First-principles data

At the HISS level, a Ga dangling bond (backed by three N) with Zn in place of the Ga near the interface of Al2SiO5 on GaN(0001) (0.8 Å into the GaN from interface 1, the Ga face, (0001), of GaN against Al2SiO5) (remark: one site in one model; a hybrid's energy for a metal is a doubtful reference; not checked against measurements) shows a passivation reaction energy (negative if exothermic) exchanging atoms with hcp Zn and α-Ga (Fermi level at mid-gap of GaN) of 0.52 eV.